ordered PbSnSeTe0.5S0.5 (space group Pmm2) was studied in DFT (r2SCAN), where its density equals 6.855 g/cm³, its mean distance to the nearest neighbour equals 2.929 Å, its lattice constant a equals 4.322 Å, its lattice constant b equals 6.184 Å, its lattice constant c equals 8.787 Å and its mean distance from Te to its 6 nearest neighbours equals 3.147 Å.
Within DFT (r2SCAN), TiZr2Ru (space group I4/mmm) is found to have a resistivity from phonons at 300 K (in the basal plane) of 31.91 μΩ cm, a resistivity from phonons at 300 K (along c) of 61.59 μΩ cm, an electron-phonon coupling constant λ of 0.595 and an electrons' mean free path at 300 K of 3.227 nm.
Within rVV10, H2InF5 (space group P1) is found to have a calculated band gap of 4.2 eV.
CuNiGe3O8 (space group Cm) (ε_biax = -1.5% in the (100) plane) was studied in DFT (r2SCAN), where its largest spin moment on one atom equals 1.675 μB and its mean in-plane stress, positive in tension equals -6.895 GPa.